DFT results

ordered Na0.5Li0.5BeAs(11-20) in #164 (t_film = 5.7 Å) was studied in sX-LDA, where its ionization potential (IP) equals 5.00 eV.
Within PET-OMAD-S (machine-learned potential), the Zr-Zn-Al compound ZrZn2Al5 in #2 is found to have a V/N of 16.5 A^3/atom.
Within vdW-DF3-opt1, the (110) surface of RuSn in Pm-3m (9.0 Å film) (remark: doubtful: it includes the strain energy of another functional's geometry) is found to have a surface energy γ of 1.28 J/m^2.
Within GGA-PBEsol, the Ti-Rh-Ni compound Ti3Rh4Ni in #123 (remark: doubtful: the average over energy may be far from the value at the Fermi level itself, and can even change the other way) is found to have a near-Fermi-level density of states (DOS, window half-width ≈ 0.4 eV) of 0.882 states/eV per atom.
The (100) surface of AgBS2 in P21 (13.0 Å film) was studied in GGA-PBEsol, where its ionization potential (IP) equals 5.72 eV.
Within r2SCAN+D3(BJ), a Cl-for-Se substitution in Zr3Se2Te4 in #164 (1 in every 8 substituted) is found to have a lattice parameter a of 3.899 Å, a lattice parameter c of 19.75 Å, an average bond length at the dopant site (3 nearest neighbors) of 2.747 Å and a change in average atomic volume of -0.279 %.
Within r2SCAN+SOC, an In-for-Zn substitution in Ba-Au-Zn compound Ba4Au3Zn in #25 (1 in every 4 substituted) is found to have a near-Fermi-level density of states (DOS, window half-width ≈ 0.4 eV) of 0.722 states/eV per atom.
Within MACE-MPA-0 (machine-learned potential), Cu6BiSbTe8 in Amm2 is found to have a bulk modulus B_0 of 42 GPa.